Au3BaSi (R3m)
functional: DFT-r2SCAN
NN Au–Si separation: 2.43 Å
NN Ba–Au separation: 3.42 Å

Na2CoSi4O10 (P-1)
functional: r2SCAN+U
electron density-of-states effective mass: 0.94 m_e
300 K effective density of conduction-band states NC: 2.3e+19 cm^-3
spacing of the two lowest conduction bands in the spin channel of the CBM: 0.03 eV
exchange splitting between the conduction band minima of the two spin channels: 0.05 eV
valence band DOS mass: 12 m_e
effective valence band density of states (300 K): 1e+21 cm^-3